Computed values

## C [Fd-3m], O on C's site next to O on C's site, charge -1, Cs but nearly C2h symmetry
HSE06 at r2SCAN's lattice results
⟨d(O–C)⟩ (2 neighbors, defect O with the smaller minimum O–C distance): 1.367 Å
average distance to 2 neighbouring C atoms from the defect O whose closest C is further away: 1.381 Å

## CoSi2 [Fm-3m], cleavage through a sheet of Sc on Co sites in the (111) plane, fluorite-type structure, 2.05 Sc per nm² or 1 per 4 primitive cells of the plane, neutral cell, cut between atomic planes 1.53 Å apart, with Si outermost on both sides, with Sc on the relaxed surface after cleaving
r2SCAN results
Bader charge on Sc: 1.52 e
shortest scandium-silicon distance: 2.81 Å
z(Sc) − z(topmost host atom): -0.40 Å

## reaction AlH3(N(CH3)3)* → AlH3* + N(CH3)3* on Mo(110) precovered with 2.9 (CH3)3CN per nm², slab area 1.75 × 10⁻¹⁴ cm² per cell
harmonic transition-state theory on optB88-vdW//rev-vdW-DF2 results
remark: the same calculation in rev-vdW-DF2 missed its lab check on clean surfaces' barriers; only an estimate, as no saddle converged; may be too fast, as any rise to the separated fragments isn't counted
log10 γ (reaction probability per gas-phase collision with the surface, no blocking by the layer, 300 °C): 0.0

## gas-phase reaction Cu(iPr-amd) + O → Cu(CH3CH(CH3)NC(CH2)NCH(CH3)CH3) + OH, iPr-amd: N,N'-diisopropylacetamidinate
ωB97M-V//ωB97X-D3(BJ) results
remark: this method missed its lab check on activation energies; the saddle lies below the separated products
TS enthalpy relative to isolated reactants (triplet surface, T = 298 K): -107.5 kJ mol⁻¹

## gas-phase reaction cyclo[CH2CH2CHCHCHCHCHCH] → cyclo[CH2CHCHCHCHCHCHCH] + H
rev-vdW-DF2//PBE0-D3(BJ) results
enthalpy of reaction at 298 K: 232.0 kJ mol⁻¹

## amorphous In-Ga oxide (In:Ga = 1:2), O atom (bonded to 1 In and 2 Ga; 2.56 Å from the defect) at interstitial H (charge -1; as a hydroxyl; nearest metals Ga at 2.4 Å, Ga at 2.4 Å, Ga at 2.5 Å, In at 2.6 Å and Ga at 3.1 Å)
r2SCAN results
remark: such values missed their lab check; a learned potential made the glass; metals trap two of the electrons, and in HSE06 such forms are almost never as stable as charge +1; includes a lasting rearrangement of the glass
¹⁷O quadrupole coupling constant (C_Q): 5.91 MHz
asymmetry parameter η of the electric field gradient tensor: 0.39

## monoclinic hafnium oxide [P21/c, no. 14], pair made of a substitutional Ti impurity at the Hf site and a substitutional Zr impurity at the Hf site (TiHf–ZrHf), charge -1, spin 1/2, about C1 symmetry, nucleus: Hf with 7 O at 2.07 to 2.26 Å, 3.41 Å from the atom with the most spin
PBEsol on HSE06 geometries results
Voronoi spin population of the atom: 0.009 electrons

## adsorbate-free MgO(100), ordered monolayer of the phosphonic acid C12H27O3P (R-PO(OH)2 → RPO3H* + H*, R = dodecyl, H* on a surface anion), areal density 3.25 nm⁻², 2-molecule supercell
BEEF-vdW on rev-vdW-DF2 geometries results
remark: not checked against measurements
energy change per molecule on reaction of the gas with the uncoated surface (negative if energy is released): -2.70 eV

## interfacial Ru in a coherent heterostructure of Cu(111) and two h-BN layers, solute coverage 1 atom per 0.66 nm², 1:1 coincidence cell, 0° rotation, BN strained 0.7% and 0.7%
rev-vdW-DF2 results
remark: the same calculation in r2SCAN missed its lab check; an idealized interface, with no sites tried inside the BN; includes a transfer of charge that parted faces wouldn't have
Δ(2γ_int) per solute atom in the Rice-Wang model, solute on the BN fracture surface (negative = embrittling): 4.70 eV

## amorphous GeS2, reaction Ge-S + HCl → Ge-Cl + H-S of one molecule with one Ge-S bond, at one 2.34 Å bond picked for a low transition state, with the attacked Ge bonded to 2 S, and the leaving S to 2 Ge at an angle of 83° to the bond, with the molecule beside it, before it reacts
r2SCAN+rVV10 results
remark: a learned potential made the glass
separation between the Ge under attack and the departing S: 2.34 Å
Ge···Cl separation of the attacked centre and the guest molecule's Cl: 3.10 Å
Cl–H distance (Cl from the molecule, H the transferred atom): 1.32 Å
d(S_leaving–H_transferred): 4.18 Å

## substitutional Nb on the Ni site 3.8 Å below the Ni-terminated δ-Ni2Si(100) surface, c > a > b cell setting
rev-vdW-DF2 results
remark: a whole plane shifted sideways, so it may depend on the slab's size
vertical position of Nb above the clean surface's outermost atoms: -3.40 Å
distance of Nb from the ideal lattice position: 0.39 Å
distance from the niobium atom to its nearest silicon neighbor: 2.48 Å
distance from the niobium atom to its nearest nickel neighbor: 2.59 Å
Bader charge on Nb: 0.90 e
largest host-lattice atomic displacement u_max: 0.51 Å

## pristine GaN (10-10) facet, reacted Si2H6 (split into H4Si2 (on N) and 2 × H (on Ga)), surface coverage 1.01 nm⁻²
r2SCAN on r2SCAN+rVV10 geometries results
remark: other products may be lower
vacuum-level shift upon adsorption (vs. the adsorbate-free surface): -0.21 eV

## rhodium [Fm-3m, no. 225], Mo solute atom at the (111) surface, unreconstructed stepped (332) surface, 12.3 Å wide terraces, close-packed B steps with triangular microfacets, one first-layer Rh at the step bottom replaced by Mo every 8.0 Å along the step
LDA on rescaled PBEsol geometries results
magnetic moment on the Mo atom: 0.0 μ_B

## reaction WH2Cp2(g) + 10 H2O(g) → W(s) + 10 CO(g) + 16 H2(g)
ωB97M-V with measured sublimation enthalpies results
remark: this method missed its lab check
enthalpy change of the reaction at 298 K: 10.94 eV

## magnesium fluoride [P42/mnm, no. 136], rutile-type, [110] uniaxial tension, all other stress components relaxed
r2SCAN results
remark: past the first instability in r2SCAN
lateral strain normal to both the tensile axis and [001] at 10% elongation: 0.0 %
lateral strain normal to both the tensile axis and [001] at 12.5% elongation: 0.1 %
lateral strain normal to both the tensile axis and [001] at 15% elongation: 0.2 %
lateral strain normal to both the tensile axis and [001] at 17.5% elongation: 0.3 %

## diamond cubic Si [Fd-3m], C on Si's site next to In on Si's site, net spin 1 μB at charge 0 and 0 μB at charge -1
HISS results
remark: such values missed their lab check
effective mode energy in charge state 0, one-dimensional 0/-1 configuration coordinate: 24 meV
structural relaxation energy of the q = -1 state from the atomic positions of the q = 0 state: 0.19 eV
SHR in charge state -1, from the geometry of charge state 0: 6.2
effective mode energy in charge state -1, one-dimensional 0/-1 configuration coordinate: 30 meV
0 K emission peak width (FWHM) for capture of a CBM electron by the 0 charge state: 0.18 eV